Na2VF4 (Pbam) by r2SCAN+U => largest atomic moment 2.25 μB, magnetisation 0.00 T, lead of parallel spins over the best other order -12 meV per magnetic atom
EuTe2 (Pnma) by GGA-PBE => largest atomic moment 6.78 μB, magnetisation 0.00 T, lead of parallel spins over the best other order -6 meV per magnetic atom
Mn5CoGa2 (Pmn21) by r²SCAN => largest atomic moment 3.63 μB, magnetisation 0.00 T, size of the spin polarisation at Fermi level 0.0 %, lead of parallel spins over the best other order -118 meV per magnetic atom
KCu2F5 (I4/mmm) by r²SCAN => largest atomic moment 0.71 μB, magnetisation 0.00 T, lead of parallel spins over the best other order -122.2 meV per magnetic atom